Calculated properties

Task: estimate the r²SCAN+rVV10 result for Pt7S8 (Pmmm, no. 47).
Answer: bandwidth of hyperbolic dispersion 0.00 eV, C* value in CIELAB colour space 2, CIE L* 69, a* 0.00, CIELAB b* -2 and lowest plasma energy ħω_p over all polarisations 1.20 eV

Task: estimate the r2SCAN meta-GGA result for As2Se2Zr3 (R-3m, no. 166).
Answer: bandwidth of hyperbolic dispersion 0.28 eV, C* value in CIELAB colour space 8, CIE L* 65, a* -2, CIELAB b* -7 and lowest plasma energy ħω_p over all polarisations 1.03 eV

Q: What does r2SCAN meta-GGA give for GeLi6SbSe2 (I4/mmm, no. 139)?
A: The bandwidth of hyperbolic dispersion is 2.01 eV, the C* value in CIELAB colour space is 20, the CIE L* is 77, the a* is -1, the CIELAB b* is 20 and the lowest plasma energy ħω_p over all polarisations is 0.93 eV.

Task: estimate the r2SCAN meta-GGA result for Au3Li4Pd (Im-3m, no. 229).
Answer: bandwidth of hyperbolic dispersion 0.00 eV, C* value in CIELAB colour space 4, CIE L* 90, a* 2, CIELAB b* 3 and lowest plasma energy ħω_p over all polarisations 6.80 eV